DFT results

Formula  Space group  Case  Functional  Remark  Enthalpy of formation [eV/atom]
LiCu3O2  Pn-3m  -  DFT-PBEsol  -  -0.38
ordered MgGe0.5Si0.5N2  Pc  -  DFT (LDA)  doubtful: it includes the strain energy of another functional's geometry  -1.18
Ga4PSb3  Cm  -  DFT-PBEsol  -  -0.13
RuRhGa2  P4/mmm  -  DFT-PBE  -  -0.50
Sn6SSe5  P2/m  -  DFT-PBEsol  doubtful: it includes the strain energy of another functional's geometry  -0.43
CoFePt2Ni4  Pmmm  -  SevenNet-l3i5 (machine-learned potential)  -  -0.08
Ba2CeWS6  P4/mmm  -  DFT-PBEsol  -  -1.39
LuFe4Ge2  Pnnm  -  DFT-PBE  -  -0.31
Pd3Ni3GeSi2  P-6  -  DFT-PBEsol  -  -0.63
Ti4Ta3VC8  C2/m  -  r²SCAN+rVV10  doubtful: it includes the strain energy of another functional's geometry  -0.92
tungsten digermanide  I4/mmm  -  PBE+D3(BJ)  -  -0.03
LuCo2GeSi  I4mm  -  SCAN  doubtful: it includes the strain energy of another functional's geometry  -0.68
Mg2ZrGeO6  R3  -  DFT-PBE  -  -2.59
GeSb2Se2Te2  -  sheet  PET-OMat-S (machine-learned potential)  -  -0.17
ordered Mg0.8Hg0.2O  Immm  -  PBE+D3  -  -2.19
Fe3Co2Pt  P-3m1  -  DFT-r2SCAN  doubtful: it includes the strain energy of another functional's geometry  -0.18